| Compound | Symmetry | System | Method | Remark | Result |
|---|---|---|---|---|---|
| MgCu<sub>2</sub>GeTe<sub>4</sub> | I-42m | at 8 GPa | MS2 | - | mean atomic volume 24.8 A^3/atom |
| lithium oxide (LiO<sub>8</sub>) | Cm | - | DFT-r2SCAN | - | density of states within about 0.2 eV of the Fermi energy 0.276 states/eV per atom |
| V3FeO6 | R3 | - | PET-OMat-S (machine-learned potential) | doubtful: the result may have an error that comes from the set-up or the analysis | max. Γ phonon freq. (computed cell) 803.2 cm⁻¹ |
| ordered W<sub>0.5</sub>Mo<sub>0.5</sub>Pt<sub>2</sub> | P4/mmm | +1.6% uniaxial strain along [001] | optB88-vdW | - | mean atomic volume 15.7 A^3/atom |
| calcium nickel arsenide (CaNi<sub>2</sub>As<sub>2</sub>) | I4/mmm | - | DFT-r2SCAN | - | intrinsic resistivity at 300 K 23.7 μΩ·cm |
| CaSnSeO<sub>6</sub> | P312 | - | HISS+SOC | - | Debye temperature Θ<sub>D</sub> from the average sound velocity 507.5 K |
| ordered FrAuSe<sub>0.5</sub>S<sub>0.5</sub> | Amm2 | - | HISS | - | calculated VBM–CBM gap 2.81 eV |
| Ni<sub>5</sub>In intermetallic | C2/m | - | DFT-HSE06 | doubtful: the cell isn't fully relaxed | magnetization M 0.69 μ_B/atom |
| ordered Ga<sub>0.75</sub>Al<sub>0.25</sub>P<sub>0.5</sub>As<sub>0.5</sub> | R3m | +3% biaxial strain in the (11-20) plane, other dimensions held | DFT (LDA) | - | calculated E<sub>g</sub> (direct) 0.562 eV |
| BaB2SiSe6 | P1 | - | DFT-HSE06 | - | a 6.130 angstrom; unit cell dimension b 6.243 angstrom; lattice parameter c 6.328 angstrom; density 4.822 g/cm3; mean nearest-neighbour (NN) spacing 2.222 angstrom |
| Cu<sub>3</sub>SbTe<sub>4</sub> | I-42m | - | DFT-PBEsol | - | density of states within about 0.2 eV of the Fermi energy 0.376 states/eV per atom; Hill-averaged shear modulus G<sub>H</sub> 18.40 GPa; E<sub>VRH</sub> 49.89 GPa; C11 75.07 GPa; C12 50.09 GPa; C13 48.69 GPa |
| ordered Ta<sub>0.5</sub>Nb<sub>0.5</sub>Au | P4/mmm | on the lattice of TaNbPd2 | HSE12s | doubtful | mean carrier speed at the Fermi energy 5.272 10⁵ m/s |
| LuSeF | P4/nmm | on the lattice of LaSeF | DFT-HSE06 | - | calculated VBM–CBM gap 2.56 eV |
| ordered ZnS<sub>0.5</sub>Se<sub>0.5</sub> | I-42d | +0.5% biaxial strain in the (110) plane | DFT-HSE06 | - | calculated E<sub>g</sub> (direct) 2.728 eV; elastic strain energy 0.436 meV atom⁻¹; mean in-plane normal stress in the tension-positive convention 0.646 GPa |
| molybdenum iron silicide (MoFe<sub>3</sub>Si<sub>2</sub>) | P4/mmm | +1.6% uniaxial strain along [001], other dimensions held | LDA (VWN) | - | density of states within about 0.2 eV of the Fermi energy 0.634 states/eV per atom |
| ordered PbSnS<sub>0.5</sub>Se<sub>1.5</sub> | Pmm2 | -0.75% uniaxial strain along [010] | r²SCAN+SOC | - | elastic strain energy 0.608 meV atom⁻¹; stress along the uniaxial loading direction (positive for tension) -0.947 GPa |